| Formula | Space group | System | Theory | μ(Ru) [Bohr magnetons] |
|---|---|---|---|---|
| iridium | #225 | Ru solute atom at the (111) surface, unreconstructed, with the B step (close-packed, with a triangular microfacet), on the vicinal (332) surface with terraces 12.5 Å wide, one Ru per 8.1 Å of step, with Ru in place of a top-layer Ir atom in the terrace's middle | DFT-PBEsol | 0.0 |